Calculated properties

crystal & case & method & remark & result \\
\hline
low-density non-crystalline InGaZnO$_4$ (mass density 5.24 g/cm³) & In atom (bonded to 5 O; 2.53 Å from the defect) at an O vacancy (charge 0; the missing O was bonded to 1 In, 1 Ga and 1 Zn; nearest metals Zn at 1.6 Å, Ga at 1.8 Å, In at 2.5 Å, Zn at 2.6 Å and In at 3.1 Å) & HSE06 on r2SCAN geometries & such values missed their lab check, which had only other elements; a learned potential made the glass & ¹¹⁵In C_Q -379 MHz \\
amorphous oxide with a metal composition of In:Ga:Zn = 2:1:2 & In atom (bonded to 5 O; 3.92 Å from the defect) at interstitial H (charge -1; as H on metal; nearest metals Ga at 1.7 Å, In at 1.9 Å, In at 3.0 Å, Ga at 3.0 Å and In at 3.2 Å) & r2SCAN meta-GGA & such values missed their lab check, which had only other elements; a learned potential made the glass; usually not the lowest form at this charge & ¹¹⁵In C_Q 260 MHz; EFG asymmetry parameter η 0.71 \\